a-Si3N4 slab carrying 4.3 F and 4.3 NH per nm² of surface, etch step (*N)2(*NH)SiF + H2O(g) → (*N)2SiF(OH)···*NH2 (H2O adding across the Si-N back bond (to *NH)), at the Si initially bonded to F (1.59 Å) and three N (1.69, 1.80 and 1.84 Å), 1.16 nm² cell | transition-state theory on HSE06-D3(BJ)//r²SCAN+rVV10 (remark: r2SCAN+rVV10 missed its lab check on barriers; its edge-sharing tetrahedra may be unusually reactive; one patch of a glass that a learned potential made; one site of one small amorphous model; the surface is metastable, as it has a lower form) | log10 of the rate of crossing the barrier in s⁻¹ (from the gas at 1 Torr, per free site, 25 °C): -21.8 | log10 of the rate of crossing the barrier in s⁻¹ (from the gas at 1 Torr, per free site, 250 °C): -11.7 | log10 of the rate of crossing the barrier in s⁻¹ (from the gas at 1 Torr, per free site, 600 °C): -6.3 | log10 of the rate constant of crossing the barrier in s⁻¹ (from the adsorbed state, 25 °C): -20.5 | log10 of the rate constant of crossing the barrier in s⁻¹ (from the adsorbed state, 250 °C): -6.6 | log10 of the rate constant of crossing the barrier in s⁻¹ (from the adsorbed state, 600 °C): 0.8
otherwise H-covered Ge(110), reaction SiH2Br2(g) → SiH2Br* + Br* (dissociative adsorption) at two bonded surface atoms (bare Ge and bare Ge), 1.36 nm² cell | transition-state theory on RPBE//r²SCAN+rVV10 (remark: r2SCAN+rVV10 missed its lab check on barriers) | log10 of the rate of crossing the barrier in s⁻¹ (from the gas at 1 Torr, per free site, 300 °C): -5.8 | log10 of the rate of crossing the barrier in s⁻¹ (from the gas at 1 Torr, per free site, 400 °C): -4.8 | log10 of the rate of crossing the barrier in s⁻¹ (from the gas at 1 Torr, per free site, 500 °C): -4.1
Si(110) with a single hydrogen atom chemisorbed on each first-layer silicon atom, etch step (*Si)(*SiH)2Si• + C2F6(g) → (*Si)(*SiH)2SiF + CF3(CF2)(g) (the dangling bond taking F from C2F6), cell area 1.25 nm² | transition-state theory on HSE06-D3(BJ)//r²SCAN+rVV10 (remark: this method missed its lab check on barriers; semilocal DFT tends to lower or remove radicals' barriers) | log10 of the rate of crossing the barrier in s⁻¹ (from the gas at 1 Torr, per free site, 25 °C): -18.4 | log10 of the rate of crossing the barrier in s⁻¹ (from the gas at 1 Torr, per free site, 250 °C): -9.5 | log10 of the rate of crossing the barrier in s⁻¹ (from the gas at 1 Torr, per free site, 600 °C): -4.5 | log10 of the rate constant of crossing the barrier in s⁻¹ (from the adsorbed state, 25 °C): -9.3 | log10 of the rate constant of crossing the barrier in s⁻¹ (from the adsorbed state, 250 °C): 0.2
α-cristobalite SiO2(101) with 4.9 Q3 silanols (single Si-OH) per nm², reaction O-Ni(C5H5)* + N2H4 → O-Ni(NHNH2)* + CpH (co-reactant's ligand exchange; following O-H* + NiCp2 → O-Ni(C5H5)* + CpH; the grafted Ni is bonded to one O of the surface), 1.63 nm² supercell | transition-state theory on ωB97M-V//r²SCAN+rVV10 (remark: r2SCAN+rVV10 missed its lab check on barriers) | log10 of the rate of crossing the barrier in s⁻¹ (from the gas at 1 Torr, per free site, 200 °C): -6.4 | log10 of the rate of crossing the barrier in s⁻¹ (from the gas at 1 Torr, per free site, 300 °C): -5.2 | log10 of the rate of crossing the barrier in s⁻¹ (from the gas at 1 Torr, per free site, 400 °C): -4.3 | log10 of the rate constant of crossing the barrier in s⁻¹ (from the adsorbed state, 100 °C): -11.4 | log10 of the rate constant of crossing the barrier in s⁻¹ (from the adsorbed state, 200 °C): -6.3 | log10 of the rate constant of crossing the barrier in s⁻¹ (from the adsorbed state, 300 °C): -3.1
(0001) surface of LaF3, ligand transfer F* + SiI4 → I* + SiFI3, which hands I to a top La atom (originally bonded to 9 F), 1.33 nm² supercell | transition-state theory on RPBE//r²SCAN+rVV10 (remark: r2SCAN+rVV10 missed its lab check on barriers; other bonds change too; this method's largest rise lies between other states) | log10 of the rate of crossing the barrier in s⁻¹ (from the gas at 1 Torr, per free site, 150 °C): -14.6 | log10 of the rate of crossing the barrier in s⁻¹ (from the gas at 1 Torr, per free site, 250 °C): -11.8 | log10 of the rate of crossing the barrier in s⁻¹ (from the gas at 1 Torr, per free site, 350 °C): -9.9
SnO2(110) (rutile, P4_2/mnm, clean surface), etch step CCl4(g) → CCl3 (near the surface, with no covalent bond to it) + Cl (on 1 Sn), where the CCl3 is held as a cation (CCl4 breaking its C-Cl bond), cell area 1.29 nm² | transition-state theory on rev-vdW-DF2//r²SCAN+rVV10 (remark: not checked against measurements; sensitive to the slab's thickness) | log10 of the rate of crossing the barrier in s⁻¹ (from the gas at 1 Torr, per free site, 250 °C): 4.6 | log10 of the rate of crossing the barrier in s⁻¹ (from the gas at 1 Torr, per free site, 600 °C): 3.5 | log10 of the rate constant of crossing the barrier in s⁻¹ (from the adsorbed state, 25 °C): 5.9 | log10 of the rate constant of crossing the barrier in s⁻¹ (from the adsorbed state, 250 °C): 8.8 | log10 of the rate constant of crossing the barrier in s⁻¹ (from the adsorbed state, 600 °C): 10.3
clean AlN(10-10), reaction C3H8(g) → CH(CH3)2* + H* (dissociative adsorption; CH(CH3)2 goes to the Al atom and H to the N atom) at two bonded surface atoms (bare Al and bare N), 1.23 nm² cell | transition-state theory on rev-vdW-DF2//r²SCAN+rVV10 (remark: r2SCAN+rVV10 missed its lab check on barriers) | log10 of the rate of crossing the barrier in s⁻¹ (from the gas at 1 Torr, per free site, 1100 °C): 0.8 | log10 of the rate of crossing the barrier in s⁻¹ (from the gas at 1 Torr, per free site, 1350 °C): 1.1 | log10 of the rate of crossing the barrier in s⁻¹ (from the gas at 1 Torr, per free site, 1600 °C): 1.3 | log10 of the rate constant of crossing the barrier in s⁻¹ (from the adsorbed state, 1100 °C): 9.9 | log10 of the rate constant of crossing the barrier in s⁻¹ (from the adsorbed state, 1350 °C): 10.4
bare wurtzite ZnO(10-10), reaction H2 → H* + H* (dissociative adsorption), cell area 1.34 nm² | transition-state theory on r²SCAN+rVV10 (remark: this method missed its lab check on barriers) | log10 of the rate of crossing the barrier in s⁻¹ (from the gas at 1 Torr, per free site, 100 °C): 3.7 | log10 of the rate of crossing the barrier in s⁻¹ (from the gas at 1 Torr, per free site, 200 °C): 3.6 | log10 of the rate of crossing the barrier in s⁻¹ (from the gas at 1 Torr, per free site, 300 °C): 3.6 | log10 of the rate of crossing the barrier in s⁻¹ (from the gas at 1 Torr, per free site, 400 °C): 3.5 | log10 of the rate constant of crossing the barrier in s⁻¹ (from the adsorbed state, 100 °C): 9.9
H-terminated GaN(000-1), reaction GaCl(g) + H* → GaHCl* (insertion in a surface bond) at a surface N atom, 75% H coverage of the top-layer atoms, lateral cell area 1.05 nm² | transition-state theory on rev-vdW-DF2//r²SCAN+rVV10 (remark: not checked against measurements) | log10 of the rate of crossing the barrier in s⁻¹ (from the gas at 1 Torr, per free site, 700 °C): 0.3 | log10 of the rate of crossing the barrier in s⁻¹ (from the gas at 1 Torr, per free site, 900 °C): 0.8 | log10 of the rate of crossing the barrier in s⁻¹ (from the gas at 1 Torr, per free site, 1100 °C): 1.1 | log10 of the rate constant of crossing the barrier in s⁻¹ (from the adsorbed state, 700 °C): 4.3 | log10 of the rate constant of crossing the barrier in s⁻¹ (from the adsorbed state, 900 °C): 5.8 | log10 of the rate constant of crossing the barrier in s⁻¹ (from the adsorbed state, 1100 °C): 6.8
InP (111)A (clean, 2x2 reconstruction), reaction CBr4(g) → CBr3* + Br* (dissociative adsorption; CBr3 goes to the P atom and Br to the In atom) at two bonded surface atoms (bare In and bare P), 1.80 nm² supercell | transition-state theory on HSE06-D3(BJ)//r²SCAN+rVV10 (remark: r2SCAN+rVV10 missed its lab check on barriers; a spin crossing wasn't calculated) | log10 of the rate of crossing the barrier in s⁻¹ (from the gas at 1 Torr, per free site, 400 °C): 2.1 | log10 of the rate of crossing the barrier in s⁻¹ (from the gas at 1 Torr, per free site, 550 °C): 2.1 | log10 of the rate of crossing the barrier in s⁻¹ (from the gas at 1 Torr, per free site, 700 °C): 2.1 | log10 of the rate constant of crossing the barrier in s⁻¹ (from the adsorbed state, 400 °C): 8.6 | log10 of the rate constant of crossing the barrier in s⁻¹ (from the adsorbed state, 550 °C): 9.4 | log10 of the rate constant of crossing the barrier in s⁻¹ (from the adsorbed state, 700 °C): 10.0
(110) surface of MgF2, ligand transfer F* + SiHCl(CH3)2 → H* + SiFCl(CH3)2, which hands H to a top Mg atom (originally bonded to 5 F), 1.58 nm² supercell | transition-state theory on r²SCAN+rVV10 (remark: this method missed its lab check on barriers; a lower path may exist; the barrier may be largely the molecule's release from another site; the products lie above the transition state) | log10 of the rate of crossing the barrier in s⁻¹ (from the gas at 1 Torr, per free site, 150 °C): -7.5 | log10 of the rate of crossing the barrier in s⁻¹ (from the gas at 1 Torr, per free site, 250 °C): -6.1 | log10 of the rate of crossing the barrier in s⁻¹ (from the gas at 1 Torr, per free site, 350 °C): -5.0 | log10 of the rate constant of crossing the barrier in s⁻¹ (from the adsorbed state, 150 °C): -6.8 | log10 of the rate constant of crossing the barrier in s⁻¹ (from the adsorbed state, 250 °C): -3.2 | log10 of the rate constant of crossing the barrier in s⁻¹ (from the adsorbed state, 350 °C): -0.8
clean zb ZnS(110) slab, etch step SF4(g) → F (on 1 Zn) + SF3 (on 1 S and 1 Zn) (SF4 breaking its S-F bond), 1.22 nm² supercell | transition-state theory on HSE06-D3(BJ)//r²SCAN+rVV10 (remark: not checked against measurements) | log10 of the rate of crossing the barrier in s⁻¹ (from the gas at 1 Torr, per free site, 25 °C): -14.3 | log10 of the rate of crossing the barrier in s⁻¹ (from the gas at 1 Torr, per free site, 250 °C): -7.7 | log10 of the rate of crossing the barrier in s⁻¹ (from the gas at 1 Torr, per free site, 600 °C): -3.9 | log10 of the rate constant of crossing the barrier in s⁻¹ (from the adsorbed state, 25 °C): -12.4 | log10 of the rate constant of crossing the barrier in s⁻¹ (from the adsorbed state, 250 °C): -1.8 | log10 of the rate constant of crossing the barrier in s⁻¹ (from the adsorbed state, 600 °C): 3.9
bare GaAs(110) facet, reaction WF6 → WF5* + F* (dissociative adsorption), 1.35 nm² supercell | transition-state theory on RPBE//r²SCAN+rVV10 (remark: r2SCAN+rVV10 missed its lab check on barriers) | log10 of the rate of crossing the barrier in s⁻¹ (from the gas at 1 Torr, per free site, 100 °C): -15.6 | log10 of the rate of crossing the barrier in s⁻¹ (from the gas at 1 Torr, per free site, 200 °C): -12.1 | log10 of the rate of crossing the barrier in s⁻¹ (from the gas at 1 Torr, per free site, 300 °C): -9.8 | log10 of the rate of crossing the barrier in s⁻¹ (from the gas at 1 Torr, per free site, 400 °C): -8.1
monolayer h-BN, reaction NH3 → NH2* + H* (dissociative adsorption), 1.35 nm² cell | transition-state theory on rev-vdW-DF2//r²SCAN+rVV10 (remark: r2SCAN+rVV10 missed its lab check on barriers) | log10 of the rate of crossing the barrier in s⁻¹ (from the gas at 1 Torr, per free site, 100 °C): -18.8 | log10 of the rate of crossing the barrier in s⁻¹ (from the gas at 1 Torr, per free site, 200 °C): -14.4 | log10 of the rate of crossing the barrier in s⁻¹ (from the gas at 1 Torr, per free site, 300 °C): -11.6 | log10 of the rate of crossing the barrier in s⁻¹ (from the gas at 1 Torr, per free site, 400 °C): -9.6 | log10 of the rate constant of crossing the barrier in s⁻¹ (from the adsorbed state, 100 °C): -12.9
3C-SiC(001)-2x1, H-covered except at the site, reaction H2(g) + Cl* → H* + HCl(g) (exchange with a surface group; the two bonds swap partners) at a surface Si atom, H adsorbed on a neighbouring Si atom, 1.52 nm² slab cell | transition-state theory on HSE06-D3(BJ)//r²SCAN+rVV10 (remark: not checked against measurements) | log10 of the rate of crossing the barrier in s⁻¹ (from the gas at 1 Torr, per free site, 1100 °C): -3.5 | log10 of the rate of crossing the barrier in s⁻¹ (from the gas at 1 Torr, per free site, 1350 °C): -2.3 | log10 of the rate of crossing the barrier in s⁻¹ (from the gas at 1 Torr, per free site, 1600 °C): -1.3